DFT results

DFT-r2SCAN predicts that a Ga atom (neighbours O at 1.82, 1.83, 1.88 and 1.89 Å; nearest metal Zn at 3.16 Å; 4.67 Å from the defect) at an O vacancy (charge +1; the missing O was bonded to 1 Ga and 2 Zn; nearest metals Ga at 1.8 Å, Zn at 2.0 Å, Zn at 2.2 Å, Zn at 3.0 Å and Ga at 3.6 Å) in low-density a-InGaZnO4 model with ρ = 5.24 g·cm⁻³ (remark: not checked against measurements; a learned potential made the glass; this method's Ga and In couplings were 30 to 70% too small in two measured radicals; the isotropic part lacks core polarization; this form is never the stable one in HSE06) has a ⁶⁹Ga isotropic hyperfine coupling constant of 83.9 MHz, a ⁶⁹Ga hyperfine tensor eigenvalue closest to zero of 80.5 MHz, an intermediate-magnitude principal value of the ⁶⁹Ga hyperfine tensor of 80.6 MHz and a gallium-69 principal hyperfine parameter A of largest magnitude of 90.7 MHz.

HSE06 on r2SCAN geometries predicts that a Ga atom (neighbours O at 1.82, 1.84, 1.87 and 1.88 Å; nearest metal Ga at 3.08 Å; 4.63 Å from the defect) at an O vacancy (charge +1; the missing O was bonded to 3 Ga; nearest metals Ga at 1.8 Å, Ga at 2.1 Å, Ga at 2.6 Å, Ga at 3.1 Å and Ga at 3.1 Å) in a-Ga-Zn-O (cation ratio Ga:Zn = 5:1) (remark: not checked against measurements; a learned potential made the glass; this method's Ga and In couplings were 30 to 70% too small in two measured radicals; the isotropic part lacks core polarization; this form is never the stable one in HSE06) has a ⁶⁹Ga isotropic hyperfine coupling constant of 78.5 MHz, a ⁶⁹Ga hyperfine tensor eigenvalue closest to zero of 76.0 MHz, an intermediate-magnitude principal value of the ⁶⁹Ga hyperfine tensor of 76.1 MHz and a gallium-69 principal hyperfine parameter A of largest magnitude of 83.4 MHz.